First-principles data

r²SCAN gives Sr3Pd7Si2 (R-3m) a g(EF) of 0.39 per eV per atom.
r²SCAN+rVV10 gives UOBr (R-3m) a ΔHf of -2.7 eV per atom.
r²SCAN predicts that SrAu2Ge2 (P4/nmm) has a hyperbolic window width of 0.00 eV and an interband ε2 averaged over 800–2500 nm of 32.
r²SCAN + SOC predicts that Tl3Mn2SnF9 (P-3m1) has a magnetocrystalline anisotropy K of -0.046 MJ/m³ and a magnetic anisotropy ΔE of -0.036 meV per magnetic atom.